First-principles data

- AgAl4Si [R-3m]: DFT (PBEsol) (remark: without LO-TO splitting) highest zone-center phonon frequency 340 cm-1
- WMoNi2 [Pm]: DFT (PBEsol) longitudinal speed of sound in a polycrystal 5.470 km/s, transverse speed of sound in a polycrystal 2.531 km/s, elastic Debye temperature 362.6 K
- zinc molybdate [I41/a], at 4 GPa: r2SCAN meta-GGA lattice constant a 4.785 Å, lattice constant c 11.19 Å, density 5.840 g/cm³, mean distance to the nearest neighbour 1.827 Å, shortest distance from O to its first shell of neighbours 1.787 Å, longest distance from O to its first shell of neighbours 1.787 Å; vs experiment: ZnMoO4 (P-1) at ambient pressure: density 4.34 g/cm³
- Zr2P2S [I4/mmm]: HSE12 calculated band gap 0.00 eV
- MgHg4O5 [I4/m], on the lattice of MgCd4O5: r2SCAN meta-GGA mean distance to the nearest neighbour 2.138 Å, mean distance from the Hg site to its 6 nearest neighbours 2.370 Å
- HgCd3SeTe3 [P3m1]: Stillinger-Weber (force field) volume 32.3 Å³/atom
- InGaB2Sb4 [Amm2]: HISS calculated band gap 0.34 eV
- TaIrNi [Imm2]: HSE06 hybrid DFT lowest optical phonon at the zone centre (negative if imaginary) 137.6 cm⁻¹